According to DFT (r2SCAN), RbNbS2 (space group P63/mmc) has an electronic permittivity of 10.45, a lowest optical vibration at Γ of 51 cm⁻¹ and a highest vibration at Γ, with the longitudinal shift of 403 cm⁻¹.
At the DFT (r2SCAN) level, β-selenium dioxide (space group Pmc2$_{1}$) shows an electronic permittivity of 3.98.
At the DFT (r2SCAN) level, BaPtS$_{2}$ (space group P4/mbm) shows an electronic permittivity of 7.94.
At the hybrid DFT (HSE06) level, CsNbW$_{2}$O$_{9}$ (space group Cmm2) shows an electronic permittivity of 4.49, a lowest optical vibration at Γ of -84 cm⁻¹ and a highest vibration at Γ, with the longitudinal shift of 991 cm⁻¹.
At the DFT (r2SCAN) level, Hg$_{2}$As$_{3}$Cl (space group C2/c) shows an electronic permittivity of 10.90.
At the DFT (r2SCAN) level, cubic cesium niobate shows an electronic permittivity of 6.70.
According to DFT (r2SCAN), Na2BaUOS4 (space group Imm2) has an electronic permittivity of 5.14, a lowest optical vibration of 30 cm⁻¹, a highest vibration at Γ, with the longitudinal shift of 566 cm⁻¹ and a frequency of Na in step with its own copies of 99 cm⁻¹.
At the DFT (r2SCAN) level, barium carbonate (BaCO$_{3}$) (space group R3m) shows an electronic permittivity of 2.78, a lowest optical vibration at Γ of 151 cm⁻¹, a highest vibration at Γ, with the longitudinal shift of 1525 cm⁻¹ and a mean frequency of the polar vibrations of 167 cm⁻¹.
According to DFT (r2SCAN), rubidium hexafluorotantalate (RbTaF$_{6}$) (space group R$\bar{3}$) has an electronic permittivity of 2.12, a lowest optical vibration at Γ of 74 cm⁻¹ and a highest vibration at Γ, with the longitudinal shift of 686 cm⁻¹.
At the DFT (r2SCAN) level, NaBeBN$_{2}$ (space group Fmmm) shows an electronic permittivity of 3.69, a lowest optical vibration at Γ of 145 cm⁻¹, a highest vibration at Γ, with the longitudinal shift of 1486 cm⁻¹ and a mean frequency of the polar vibrations of 251 cm⁻¹.
At the DFT (r2SCAN) level, indium titanate (In$_{2}$TiO$_{5}$) (space group Pnma) shows an electronic permittivity of 4.98, a lowest optical vibration at Γ of 71 cm⁻¹, a highest vibration at Γ, with the longitudinal shift of 846 cm⁻¹ and a mean frequency of the polar vibrations of 201 cm⁻¹.
According to DFT (r2SCAN), NaNbMoO$_{6}$ (space group Cm) has an electronic permittivity of 3.80, a lowest optical vibration of 84 cm⁻¹, a highest vibration at Γ, with the longitudinal shift of 985 cm⁻¹, a total width of the hyperbolic ranges of 640 cm⁻¹ and a lowest polar vibration of 84 cm⁻¹.
According to DFT (r2SCAN), NaLi$_{3}$Zn$_{2}$Cl$_{8}$ (space group R$\bar{3}$m) has an electronic permittivity of 2.90.
According to DFT (r2SCAN), demicheleite-(I) (bismuth sulfoiodide) has an electronic permittivity of 9.22.
According to DFT (r2SCAN), Sr$_{2}$I$_{3}$Br (space group P2$_{1}$) has an electronic permittivity of 3.59.
According to DFT (r2SCAN), RbBiSe$_{2}$ (space group R$\bar{3}$m) has an electronic permittivity of 8.05.